wurtzite AlN [P63mc], O on N's site next to Zr on Al's site, charge +1, spin 1/2, about Cs symmetry, nucleus: Al with 4 N at 1.86 to 1.93 Å, 2.95 Å from the atom with the most spin, mean of 2 alike / PBEsol on HSE06 geometries / ²⁷Al quadrupolar coupling constant: -5.19 MHz / Voronoi spin population of the atom: 0.017 electrons